Calculated properties

| formula | symmetry | theory | remark | energy of mixing ΔE_mix (reference states: SrSnO3 and BaSnO3, both in space group I4/mcm) [meV atom⁻¹] |
|---|---|---|---|---|
| BaSr3Sn4O12 | #111 | MACE-MPA-0 (machine-learned potential) | doubtful: the cell and its end members may not have kept one structure | 6.683 |